Simulation summary

α-aluminium oxide, Ge substitutional on Al, total magnetization (μB): 1 for q = 0, 0 for q = -1 by DD-r²SCAN (remark: one charge is never the lowest (negative U); such values missed their lab check) -> Franck–Condon energy EFC in final charge state 0, from the ground-state geometry of initial charge state -1 1.78 eV, dimensionless Huang–Rhys coupling constant S for the defect relaxing in charge state 0 from its charge -1 geometry 31, effective phonon energy at charge 0, 0/-1 configuration coordinate 51 meV, Franck–Condon energy EFC in final charge state -1, from the ground-state geometry of initial charge state 0 1.93 eV, dimensionless Huang–Rhys coupling constant S for the defect relaxing in charge state -1 from its charge 0 geometry 34, effective phonon energy at charge -1, 0/-1 configuration coordinate 50 meV
bare rutile TiO2(110), ordered monolayer of the phosphonic acid C12H11O3P (R-PO(OH)2 → RPO3H* + H*, R = biphenyl-4-yl, H* on a surface anion), 5.23 molecules per nm², 2 per cell by optB88-vdW on rev-vdW-DF2 geometries (remark: this kind of calculation missed its lab check; sensitive to the slab's thickness; such changes were mostly too negative; not every molecule is bonded to the surface; protons moved, so the layer isn't quite the equation's product) -> vacuum level shift ΔE_vac on coating, excluding band bending -1.79 eV
gas-phase dissociative ionization e⁻ + SbCl3(NMe3) → SbCl2(NMe3)⁺ + Cl + 2 e⁻ by r²SCAN-D4//ωB97X-D3(BJ) (remark: not checked against measurements) -> reaction threshold energy from thermochemistry at 0 K 9.55 eV
a-In-Zn-O (cation ratio In:Zn = 1:3), In atom (bonded to 5 O; to 6 O without the defect; 2.38 Å from the defect) at an O vacancy holding one H (charge +1; as H on metal; the missing O was bonded to 1 In and 3 Zn; nearest metals Zn at 2.0 Å, Zn at 2.1 Å, In at 2.4 Å, Zn at 2.8 Å and Zn at 3.4 Å) by LAK on r²SCAN geometries (remark: such values missed their lab check, which had only other elements; a learned potential made the glass) -> C_Q (e²qQ/h) of ¹¹⁵In -322 MHz
rutile stannic oxide [P4₂/mnm], Al-Ga pair (Al_Sn–Ga_Sn), charge -1, spin 1/2, about Cs symmetry, nucleus: Sn with 6 O at 2.04 to 2.11 Å, 3.6 Å from the atom with the most spin by PBEsol on HSE06 geometries -> local spin population from Voronoi analysis -0.001 electrons
Ga vacancy near the Si₃N₄/Al₀.₂₅Ga₀.₇₅N interface, polar faces, Al₀.₂₅Ga₀.₇₅N side of interface 1 (metal face (0001), against Si₃N₄), 0.7 Å deep, coordinated by 4 N by hybrid DFT (HSE06) (remark: one site in one model) -> spin-only total magnetic moment of the supercell, charge state 0 3 Bohr magnetons, closest N–N distance across the vacancy at charge 0 3.16 angstrom, largest local magnetic moment by Hirshfeld analysis, on N, charge state 0 0.79 Bohr magnetons
amorphous In2O3, In atom (bonded to 6 O at 2.13 to 2.27 Å), defect-free, quenched sample 5 by r²SCAN with semicore states (remark: such values missed their lab check, which had only other elements; a learned potential made the glass) -> C_Q (e²qQ/h) of ¹¹⁵In 165 MHz
gallium(III) arsenide, W substitutional on Ga, charge +1, spin 1, about Td symmetry, nucleus: As with 4 Ga at 2.45 to 2.46 Å, 4.72 Å from the atom with the most spin, mean of 12 alike by hybrid DFT (HSE06) -> ⁷⁵As NQCC -4.29 MHz, asymmetry parameter η 0.73, local spin population from Voronoi analysis 0.004 electrons, site-projected net spin of p character (PAW sphere) 0.002 electrons
dehydrated amorphous SiO₂ surface exposing strained silicon atoms and bearing 1.4 free OH groups per square nanometer, O atom (bonded to C and Si, and to Si of the surface; O-C 1.44 Å, O-Si 1.92 Å, O-surface Si 1.75 Å) of intact adsorbed Si(nPr)(OMe)3, adsorbed at a surface density of 0.69 × 10¹⁴ per cm² by r²SCAN ΔSCF on r²SCAN+rVV10 geometries (remark: not checked against measurements; one small patch, and a learned potential made the glass; the surface is metastable, as it has a lower form) -> core-level O 1s binding-energy shift (relative to O bonded to C and Si in gaseous Si(nPr)(OMe)3, 1.42 and 1.64 Å from its heavy neighbours) 1.58 eV, initial-state part of the O 1s shift (relative to O bonded to C and Si in gaseous Si(nPr)(OMe)3, 1.42 and 1.64 Å from its heavy neighbours) 2.60 eV, final-state (screening) part of the O 1s shift (relative to O bonded to C and Si in gaseous Si(nPr)(OMe)3, 1.42 and 1.64 Å from its heavy neighbours) -1.02 eV
Si(100)-p(2×2) (clean, buckled dimers), C atom (in C12H29N3Ta; bonded to 2 H, N and C; one of 4 alike) of reacted Ta(NtBu)(NEt2)3 (split into C12H29N3Ta (on Si) and C4H10N (on Si)), adsorbed at a surface density of 0.42 × 10¹⁴ per cm² by r²SCAN ΔSCF on r²SCAN+rVV10 geometries (remark: its lab check passed, but had no case like this; other products may be lower) -> C 1s core-level binding energy (CLBE, from the surface's pre-adsorption vacuum level, aligned to one measured peak) 291.42 eV
a-In-Zn-O (cation ratio In:Zn = 1:5), O atom (bonded to 4 Zn; 3.73 Å from the defect) at interstitial H (charge -1; as H on metal; nearest metals In at 1.8 Å, Zn at 2.7 Å, In at 2.8 Å, Zn at 2.9 Å and Zn at 2.9 Å) by DFT (r2SCAN) (remark: not checked against measurements; a learned potential made the glass; usually not the lowest form at this charge; includes a lasting rearrangement of the glass; without the cell's charged background, about 0.2 eV higher per unit of positive charge; with the core hole its sign may differ) -> O 1s XPS binding energy shift (initial-state approximation) referenced to the mean of all O sites in the defect-free film 0.34 eV, initial-state ΔBE(O 1s) vs. the same atom without the defect 0.02 eV
iridium [Fm3̄m], cleavage along a (111) plane doped with Au at Ir sites, Au at the cleaved surface after relaxation, Au areal density 3.91 nm⁻², i.e. 1 per 4 in-plane primitive cells, uncharged cell, interlayer spacing 2.22 Å at the cut by DFT (r2SCAN) -> E_vac − EF (of the face with Au) 5.52 eV
Langmuir–Hinshelwood step TaBr₅* + H* → TaBr₄* + HBr* on H-precovered (13.8 H per nm²), Si-terminated TaSi₂(101̄2), periodic surface cell of 1.53 square nanometres by harmonic transition-state theory on RPBE//rev-vdW-DF2 (remark: it may split as it lands; the surface itself rearranges; the barrier may be too high, as the path starts above the reactants' lowest state; the layer rearranges into a higher form than its reference, and a lower one may exist; may be too fast, as any rise to the separated fragments isn't counted) -> base-10 logarithm of the per-site forward rate constant in s⁻¹ at 200 °C and unit coverages -3.3, base-10 logarithm of the per-site forward rate constant in s⁻¹ at 300 °C and unit coverages -0.4, base-10 logarithm of the per-site forward rate constant in s⁻¹ at 400 °C and unit coverages 1.7
interstitial Mo atom in low-density a-SiO₂, charge state q = 0, lowest-energy site per supercell, averaged over supercells by HSE06 on r²SCAN geometries (remark: not checked against measurements; the glass is a bond-switching model) -> incorporation energy relative to an isolated Mo atom -0.64 eV
Ge(001)-(2×1):H surface, apart from the reacting sites, reaction SiH3Cl(g) → SiH2Cl* + H* (dissociative adsorption; SiH2Cl goes to the Ge atom and H to the Sn atom) at the two atoms of one dimer (bare Ge and bare Sn), 2.56 nm² simulation cell by RPBE//r²SCAN+rVV10 (remark: r2SCAN+rVV10 missed its lab check on barriers) -> Ea from the adsorbed state 0.76 eV, TS energy vs. separated reactants 0.93 eV, reverse activation energy 1.50 eV, overall kinetic barrier (largest cumulative energy climb between any state and a later one) 0.93 eV
amorphous 2:3:1 indium-gallium-zinc oxide, In atom (bonded to 5 O; to 4 O without the defect; 3.87 Å from the defect) at an O vacancy (charge +2; the missing O was bonded to 1 In and 2 Ga; nearest metals Ga at 1.9 Å, Ga at 2.3 Å, In at 2.5 Å, In at 3.0 Å and Ga at 3.2 Å) by LAK on r²SCAN geometries (remark: such values missed their lab check, which had only other elements; a learned potential made the glass) -> C_Q (e²qQ/h) of ¹¹⁵In -184 MHz